First-principles data

Compound & Symmetry & Theory & Remark & Result \\
\hline
yttrium carbide (Y5C) & P-6m2, #187 & r2SCAN & - & site magnetic moment (max.) 0.43 μB; saturation magnetic polarisation Js 0.03 T; magnitude of the spin polarisation of the Fermi-level density of states 9 %; ferromagnetic stabilization energy relative to the lowest competing magnetic order 45 meV per magnetic atom \\
chromium zirconium oxide (CrZrO4) & I41md, #109 & r2SCAN & - & enthalpy of formation -2.81 eV/atom \\
NbFeMnCaN4 & P-421m, #113 & HSE06 & - & average altermagnetic splitting ⟨ΔE⟩ from HSE06 0.015 eV \\
intermetallic MnCoRu4Sn2 & P4/mmm, #123 & r2SCAN & - & density ρ 10.53 g/cm³; decomposition energy (negative if stable) 96 meV atom⁻¹; E_coh 5.00 eV/atom; electronic DOS g(EF) 0.76 per eV per atom \\
promethium scandium thallium carbide (Pm3Sc3Tl2C2) & R-3m, #166 & r2SCAN & - & enthalpy of formation -0.54 eV/atom \\
NiPd3Cu2 & P4/mmm & r2SCAN & the magnetic order is undecided & site magnetic moment (max.) 1.10 μB; saturation magnetic polarisation Js 0.22 T; magnitude of the spin polarisation of the Fermi-level density of states 64 %; ferromagnetic stabilization energy relative to the lowest competing magnetic order 3 meV per magnetic atom \\
FeSiB & C2/m, #12 & r2SCAN & - & magnetic moment per atom 0.00 μB/atom \\
PdOsS3 & P21/c & r2SCAN+rVV10 & - & enthalpy of formation -0.30 eV/atom \\
monoclinic titanium monoxide & - & r2SCAN+U & - & theoretical smallest direct gap 0.45 eV \\
niobium molybdenum antimonide (Nb11MoSb4) & P-4m2, #115 & r2SCAN & - & enthalpy of formation -0.34 eV/atom \\
V3SrNSe4 & Pm, #6 & r2SCAN & the magnetic order is undecided & magnetic moment per atom 0.00 μB/atom \\
gold chromium fluoride (AuCrF7) & P1, #1 & r2SCAN+U+rVV10 & - & site magnetic moment (max.) 1.57 μB; saturation magnetic polarisation Js 0.00 T; ferromagnetic stabilization energy relative to the lowest competing magnetic order -20 meV per magnetic atom \\
AlYB2O6 & P212121, #19 & r2SCAN+U & - & magnetic moment per atom 0.00 μB/atom \\
Sr2VO4F & Pbcm & r2SCAN & - & theoretical smallest direct gap 4.35 eV \\
CoBiGeO5 & P212121, #19 & r2SCAN+U+rVV10 & - & average volume per atom 11.0 Å³ per atom \\
SnTlPm3Ca3N2 & R-3m, #166 & r2SCAN+rVV10 & 4f moments left out & magnetic moment per atom 0.00 μB/atom \\